Calculated properties

* amorphous In2O3 (a-In2O3), O atom (bonded to 4 In; 3.12 Å from the defect) at an O vacancy holding one H (charge +1; as H on metal; the missing O was bonded to 4 In; nearest metals In at 2.0 Å, In at 2.3 Å, In at 2.4 Å, In at 2.8 Å and In at 4.0 Å): LAK on r²SCAN geometries (remark: such values missed their lab check; a learned potential made the glass) quadrupole coupling C_Q of ¹⁷O 3.01 MHz
* hydroxylated α-Al2O3(0001) (15.3 bridging OH/nm²), band of the bend of OH bonded to two Al and Zn (the 3rd highest in wavenumber of 3 such; 2 modes per cell) at the reacting site after the step O-SiMe3* + ZnEt2 → O-ZnEt* + SiMe3Et (earlier: SiMe3(NMe2) binds at O-H and loses NMe2 as HNMe2), lateral cell size 1.4 nm²: PBEsol (remark: not checked against measurements; another conformer than in r2SCAN+rVV10; the product may have lower forms) infrared intensity (per cell, field normal to the surface) 56 km/mol
* tetragonal strontium titanium trioxide in I4/mcm, H–Mg complex (H(i)–Mg(Ti)), charge -1, Cs symmetry, local vibrational mode: the 2nd highest of 3, a bend or wag of H across its bond to O: r2SCAN (remark: the perfect host has unstable modes in r2SCAN) share of the mode's kinetic energy (on the defect's H) 0.88, share of the mode's kinetic energy (on the defect's Mg) 0.03, share of the mode's kinetic energy (on an O 2.07 Å from the defect's Mg) 0.03, angle of the motion from the c axis (for the defect's H) 22 degrees
* F-43m GaSb containing 5.5×10²⁰ cm⁻³ of Tl_Ga defects (3.12% of Ga sites), ordered doping with neutral centers, lattice parameters constrained to undoped r2SCAN+rVV10 values, excluding spin-orbit coupling: r2SCAN (remark: not checked against measurements) number of free carriers per dopant in the host's bands 0.00
* In-Ga-O in the amorphous phase (In:Ga at. ratio 2:1), O atom (bonded to 3 In and 1 Ga; 3.11 Å from the defect) at an O vacancy (charge +2; the missing O was bonded to 2 In and 1 Ga; nearest metals Ga at 2.0 Å, In at 2.3 Å, In at 2.5 Å, Ga at 2.7 Å and In at 3.0 Å): HSE06 on r²SCAN geometries (remark: such values missed their lab check; a learned potential made the glass) quadrupole coupling C_Q of ¹⁷O 2.54 MHz
* Ni in Fm-3m, interstitial S, ferromagnetic, most stable site, S next to 6 Ni: RPBE vibrational energy ħω of S in the fixed host (lowest of three modes) 52 meV, vibrational energy ħω of S in the fixed host (middle of three modes) 52 meV, vibrational energy ħω of S in the fixed host (highest of three modes) 52 meV
* SiHCl2 on Cl-precovered (7.2 Cl/nm²) Ru/Si-terminated CsCl-type RuSi(110), simulation cell of 0.97 nm² in the surface plane: r²SCAN+rVV10//rev-vdW-DF2 (remark: the same calculation in rev-vdW-DF2 missed its lab check on clean surfaces; the layer rearranges into a higher form than its reference, and a lower one may exist; an adsorbed state may be short-lived) formation energy (against HCl(g), SiH4(g) and H2(g)) -2.15 eV, change in adsorption energy from the clean surface (positive if weaker) 1.13 eV
* the reaction Ni(CH2CHCH2)(Cp)* → Ni(Cp)* + CH2CHCH2* on Ni-terminated δ-Ni2Si(100) (axes b < a < c) precovered with 1.9 CH2CHCH2 per nm², 1.05 nm² cell: optB88-vdW//rev-vdW-DF2 (remark: the same calculation in rev-vdW-DF2 missed its lab check on clean surfaces' barriers; the layer rearranges into a higher form than its reference, and a lower one may exist; no saddle was found on the path) energy of the proposed path's top relative to the gas-phase reactant -1.44 eV
* cubic BAs in F-43m, interstitial K, with the pure elements as reservoirs: rev-vdW-DF2 with HSE06 band edges (remark: a lower state may be missing; not checked against measurements) formation energy with Fermi level in mid gap 8.83 eV, most stable charge with Fermi level in mid gap 1 e
* amorphous Ga2O3 (a-Ga2O3), Ga atom (bonded to 4 O; 3.45 Å from the defect) at an O vacancy holding one H (charge -1; as H on metal; the missing O was bonded to 3 Ga; nearest metals Ga at 1.7 Å, Ga at 1.7 Å, Ga at 2.0 Å, Ga at 3.3 Å and Ga at 3.3 Å): HSE06 on r²SCAN geometries (remark: such values missed their lab check; a learned potential made the glass; metals trap two of the electrons) quadrupole coupling C_Q of ⁷¹Ga 10.1 MHz
* dissociation of adsorbed (CH3)2NNH2 into adsorbed N(CH3)2 and NH2 on Ru(0001) with 1.3 ethylbenzene (PhEt) molecules per nm² already adsorbed, 1.59 nm² cell, PhEt: ethylbenzene: rev-vdW-DF2 (remark: this method missed its lab check on clean surfaces' barriers; the clean surface's cell may differ in width) energy of the transition state less that on the clean surface, both relative to the gas 0.40 eV
* gas-phase dissociation Sc(NEtMe)2(OH)⁺ (rearranged) → Sc(NEtMe)2⁺ (rearranged) + OH: ωB97M-V//ωB97X-D3(BJ) (remark: not checked against measurements) dissociation energy at 0 K 3.56 eV
* a-InGaZnO (In:Ga:Zn = 2:3:1), O atom (bonded to 3 In and 1 Ga at 1.99 to 2.18 Å), pristine, quenched model 5: LAK on r²SCAN geometries (remark: such values missed their lab check; a learned potential made the glass) quadrupole coupling C_Q of ¹⁷O 0.81 MHz
* In-Zn-O in the amorphous phase (In:Zn at. ratio 1:2), Zn atom (bonded to 4 O; 3.41 Å from the defect) at an O vacancy (charge +2; the missing O was bonded to 2 In and 2 Zn; nearest metals In at 2.2 Å, Zn at 2.2 Å, In at 2.3 Å, Zn at 2.8 Å and Zn at 3.4 Å): HSE06 on r²SCAN geometries (remark: such values missed their lab check; a learned potential made the glass) quadrupole coupling C_Q of ⁶⁷Zn 12.1 MHz
* substitutional zinc (Zn_Hf) near the interface in an amorphous HfO2-on-In3GaZn2O8 stack, both layers amorphous, interface 1, depth 5.4 Å into a-HfO2, 6 oxygen neighbors: r2SCAN (remark: one site in one model; involves a charge at which the stack's own anions bond to each other; the same calculation in HSE06 missed its lab check) effective correlation energy U (charge -1) -0.34 eV
* intermediate species in the vapor-phase ligand exchange of WO2Cl2 with BBr3 producing WO2BrCl and BBr2Cl, singlet, whose only reacting bonds are the old W-Cl and the new W-Br, off the path: r²SCAN-D4//ωB97X-D3(BJ) (remark: not checked against measurements) enthalpy at 298 K relative to the separated reactants -101.4 kJ/mol